crystal	case	method	remark	result
atomic Cl adsorbed on a free monolayer of MoS2	coverage 0.72 per nm²	RPBE-D3//r2SCAN+rVV10	not checked against measurements	adsorption energy (negative if bound) -0.86 eV; adsorption energy relative to ½ Cl₂ 0.43 eV
HfCp2Cl2 adsorbed on bare RuO2(110)	coverage 0.85 per nm², intact	rev-vdW-DF2	the same calculation in r2SCAN+rVV10 missed its lab check; at best metastable, as a reacted form is lower in r2SCAN+rVV10	adsorption energy (negative if bound) -1.95 eV